Compound	Space group	System	Method	Remark	Result
Ge20H46N2O2Zn2	P-1	-	HSE06+D3	-	density 2.639 g/cm^3; mean nearest-neighbour (NN) spacing 1.565 Å; lattice parameter a 10.07 Å; length of lattice vector b 11.18 Å; length of lattice vector c 11.21 Å; avg. 1NN shell distance (Ge site) 1.638 Å
CuNiO6	R-3	-	MACE-MPA-0 (machine-learned potential)	without LO-TO splitting	top zone-centre optical mode 568 cm^-1
Ag2CuFeO8P2	P-4	-1.5% uniaxial strain along [001]	PBEsol+DMFT	-	long-time d-shell moment in the paramagnet (maximum over sites) 3.828 μB; maximum equal-time d-shell moment 3.854 μB
As3Ir2N	P2_1	-	SG4	-	mean atomic volume 15.4 A^3/atom
Ag3BiInSn	R3	-	r2SCAN meta-GGA	-	mean atomic volume 22.7 A^3/atom
Sc4CP2	I4/mmm	-	WC	-	N(E) within ~0.2 eV of E_F 0.828 states/eV per atom
Al3MoRu2	P4/mmm	-	HSE06 hybrid DFT	-	N(E) within ~0.2 eV of E_F 0.276 states/eV per atom
CuPt2Zn	Pmmm	-	DFT (PBEsol)	-	ΔE_f -0.36 eV per atom
AgAuGa2Se4	Ama2	-	r2SCAN meta-GGA	-	mean atomic volume 25.0 A^3/atom
BiNaO6RuSb	R3	-1.2% biaxial strain in the (0001) plane	HSE06 hybrid DFT	-	total magnetic moment per atom 0.10 Bohr magnetons per atom
Ni2O10P2U	P-1	-	PBEsol+SOC	-	maximum atom-resolved spin moment 1.558 μB; largest magnitude of the atomic orbital moment μ_L 0.160 μB
AsCoSc2	Amm2	-1.2% biaxial strain in the (010) plane	HSE06 hybrid DFT	-	elastic strain energy 3.908 meV atom⁻¹; ⟨σ_∥⟩ (tension positive) -3.035 GPa